Computed values

| Crystal | Case | Method | Remark | Result |
|---|---|---|---|---|
| N on O's site with added F near the interface of amorphous SiO2 on amorphous InGaZnO4 (model 2) | within non-crystalline InGaZnO4, 3.5 Å from interface no. 1 | HSE06 | one site in one model; the glass itself may hold the carrier; includes a wider rearrangement of the stack; this method missed its lab check | transition level above valence band of amorphous InGaZnO4 (+1/-2) 2.20 eV |
| an O vacancy with added N near the interface of amorphous Al2O3 on amorphous InGaZnO4 | 2.5 Å into the amorphous InGaZnO4 from interface 2 | HSE06 | one site in one model; a metastable level; includes a wider rearrangement of the stack; this method missed its lab check | transition level above valence band of amorphous InGaZnO4 (0/-1) 1.29 eV |